Calculated properties

## Na2LuScO4 (P2/m)
DFT-HSE06 results
calculated smallest direct gap: 5.86 eV
volumetric mass density: 5.50 g cm⁻³
energy above the convex hull of competing phases: 14 meV/atom

## hexagonal MoPTe (#194)
DFT-HSE06 results
calculated smallest direct gap: 1.36 eV

## cubic Ba$_{2}$AlTaO$_{6}$ (#225)
DFT-HSE06 results
calculated smallest direct gap: 5.18 eV

## monoclinic NaAlMoO$_{4}$F$_{2}$ (#14)
DFT-HSE06 results
calculated smallest direct gap: 5.59 eV